Crystal & Symmetry & System & Theory & Remark & Result \\
\hline
titanium tantalum gallium nitride Ti$_3$TaGa$_2$N$_2$ & P3m1 & Mn$_{Ti}$ (site 2 of 3), substitution level 1/12 & r2SCAN meta-GGA & - & energy of substitution 1.88 eV \\
ordered Hf$_{0.5}$Ti$_{1.5}$C & P6$_3$/mmc & Hf$_{Ti}^{×}$ (3-fold site), 48-atom host supercell & r2SCAN+SOC & - & near-Fermi-level density of states (DOS, window half-width ≈ 0.4 eV) 0.578 states/eV per atom \\
BaAl2Sn2 & P4/nmm & (100) surface, 7.6 Å film & DFT (PBEsol) & - & specific surface energy 0.52 J/m² \\
Hf3ZrMn2GaSb2 & Amm2 & - & HSE06 hybrid DFT & not the ground state & E$_f$ -0.37 eV per atom \\
ordered SnZnTe$_{1.25}$Se$_{0.75}$ & Cmm2 & - & r2SCAN+rVV10 & - & real refractive index (193 nm) 1.402; extinction coefficient κ (λ = 193 nm) 2.056 \\
MgB2C2 & Pnnm & neutral C interstitial, 60-atom cell & DFT (PBEsol) & doubtful & M$_{tot}$ per cell 0.284 μB; max. atomic spin moment m$_s$ 0.031 μB \\
Ti$_4$Mo intermetallic & P2$_1$/m & (001) surface, 8.0 Å slab & HSE06 hybrid DFT & - & calculated band gap 0.00 eV \\
trirutile Ta$_2$VO$_6$ & - & P$_{O}$ (site 2 of 2), substitution level 1/24 & HSE06 hybrid DFT & not the ground state & calculated energy gap between occupied and unoccupied states 1.434 eV; M$_{tot}$ per cell 11 μB; max. atomic spin moment m$_s$ 2.358 μB \\
Rh$_7$In$_3$ intermetallic & P$\bar{1}$ & V$_{In}^{×}$ (next to 12 Rh), In-rich limit, 30-atom supercell & r2SCAN meta-GGA & - & ΔE$_f$ 3.47 eV \\
SiBiTe$_3$ & - & Si$_{Bi}^{×}$ in a sheet, 30-atom host supercell & DFT-LDA & - & WF 5.08 eV \\
ordered Hg$_{0.6}$Mg$_{0.4}$S$_{0.8}$Se$_{0.2}$ & Imm2 & - & r2SCAN meta-GGA & - & volume per atom 20.5 Å³ per atom \\
RbKBi2O4 & C2 & - & r2SCAN meta-GGA & - & volume per atom 20.3 Å³ per atom \\
K3NaCu2As2 & Pm & neutral As vacancy (9-fold site), 32-atom cell & DFT-LDA & - & calculated largest gap near E$_F$ 0.723 eV; calculated energy gap between occupied and unoccupied states 0.000 eV \\
Ti$_2$CO & P4/mmm & - & DFT (PBEsol) & - & volume per atom 9.6 Å³ per atom \\
ScCu$_4$ZnAl$_2$ intermetallic & P4/mmm & Si$_{Al}$ (8-fold site), substitution level 1/8 & HSE06 hybrid DFT & - & near-Fermi-level density of states (DOS, window half-width ≈ 0.4 eV) 0.271 states/eV per atom \\
SrCuMnSe3 & Cmcm & (110) surface, 11.2 Å film & r2SCAN meta-GGA & - & magnetic moment per atom 0.67 μB per atom \\
rubidium lithium chromium oxide RbLiCrO$_4$ & P6$_3$ & Zn$_{Li}$, substitution level 1/6 & DFT-LDA & doubtful: it includes the strain energy of another functional's geometry & energy of substitution 2.40 eV \\
Zn$_3$Al$_2$Si$_3$N$_8$ & Pm & C$_{N}$ (site 7 of 8), 12.5% C-doped & HSE12s & - & near-Fermi-level density of states (DOS, window half-width ≈ 0.4 eV) 0.101 states/eV per atom \\
Y3Rh2Sn & P4/mmm & (110) surface, 9.5 Å film & mBEEF & - & WF 3.59 eV \\
arsenic telluride (As$_2$Te$_3$) & - & Cl$_{Te}$ (3-fold site) in a sheet, 16.7% Cl-doped & optPBE-vdW & doubtful & WF 5.11 eV \\
zirconium nitride Zr$_2$N & I4$_1$/amd & - & HSE06 hybrid DFT & - & near-Fermi-level density of states (DOS, window half-width ≈ 0.4 eV) 0.320 states/eV per atom \\
Ba$_4$N$_2$FBr & C2/m & - & SevenNet-0+D3(BJ) (machine-learned potential) & - & volume per atom 26.1 Å³ per atom \\
ScPt4Al3 & R-3m & neutral Sc vacancy, 32-atom cell, from the pure elements & r2SCAN+SOC & doubtful: it includes the strain energy of another functional's geometry & ΔE$_f$ 4.16 eV \\
CoNi3GeSi3 & R3 & - & TM & - & near-Fermi-level density of states (DOS, window half-width ≈ 0.4 eV) 0.357 states/eV per atom \\